First-principles data

[r2SCAN+D3(BJ)-ATM] β-CuCNS (P6_3mc), bismuth at the sulfur position, on 1 of 8 sublattice sites: ΔE_sub = 2.49 eV
[HSE06 hybrid DFT] AlP (P42/mnm): computed band gap = 2.54 eV [observed: AlP (phase not stated): band gap 2.5 eV (indirect, at low temperature)]